DFT results

## cubic Ba2 O6 Sc1 Zr1 [Fm-3m], S dopant on an O site, 1 in 18
SevenNet-0 (machine-learned potential) results
substitution energy: 2.54 eV

## L12 TaRh3 [Pm-3m], Cr dopant on a Rh site, 1 in 24
SevenNet-0 (machine-learned potential) results
substitution energy: 0.84 eV

## Ca2HfO4 [Pbam], Zr substituting for Hf, 1 in 4
r2SCAN+D3(BJ) results
substitution energy: 0.22 eV

## trigonal As2 Na1 Pb2 Rb1 [P3m1], Bi dopant on a Pb site (site 2 of 2), 1 in 8
PET-OMAD-S (machine-learned potential) results
substitution energy: 0.33 eV

## LiTbCu2P2 [C2/m], Mg substituting for Li, 1 in 4
PET-OMat-S (machine-learned potential) results
substitution energy: 0.67 eV

## Cd4Zn2S3Te3 [P3m1], Hg substituting for Cd (site 2 of 4), 1 in 12
LDA results
remark: doubtful: it includes the strain energy of another functional's geometry
substitution energy: 0.67 eV

## tetragonal In2 S1 Sn1 [I-42d], Ge dopant on a Sn site, 1 in 8
r2SCAN+D3(BJ)+SOC results
remark: doubtful: it includes the strain energy of another functional's geometry
substitution energy: -0.06 eV

## HP-clinoenstatite MgSiO3, Sb dopant on a Si site, 1 in 12
LAK results
remark: doubtful: it includes the strain energy of another functional's geometry
substitution energy: 6.56 eV

## monoclinic Cd4 Hg1 S3 Te2 [Cm], P dopant on a Te site (site 1 of 2), 1 in 6
vdW-DF results
remark: doubtful: it includes the strain energy of another functional's geometry
substitution energy: 1.08 eV

## trigonal Ba1 Ca1 Li2 P2 [P-3m1], Sr dopant on a Ba site, 1 in 4
r²SCAN results
substitution energy: -0.02 eV

## NbMoCoAl9 [P312], Ag substituting for Al (site 3 of 4), 1 in 27
LDA results
remark: doubtful: it includes the strain energy of another functional's geometry
substitution energy: 0.98 eV

## orthorhombic Cu1 O3 Sr2 [Immm], Ba dopant on a Sr site, 1 in 10
MACE-MPA-0 (machine-learned potential) results
substitution energy: 0.65 eV

## cubic In1 Nb3 [Pm-3n], Ga dopant on a Nb site, 1 in 24
r²SCAN results
remark: doubtful
substitution energy: -0.41 eV

## trigonal Cd4 S5 Te3 Zn4 [P3m1], Se dopant on a S site (site 5 of 5), 1 in 15
r²SCAN results
substitution energy: -0.03 eV

## orthorhombic FeSi2, Mn dopant on a Fe site (site 1 of 2), 1 in 8
MACE-MPA-0 (machine-learned potential) results
substitution energy: 0.37 eV

## monoclinic Ge1 S2 Sc4 [P21/m], Pb dopant on a Ge site, 1 in 4
TM results
remark: doubtful: it includes the strain energy of another functional's geometry
substitution energy: 1.08 eV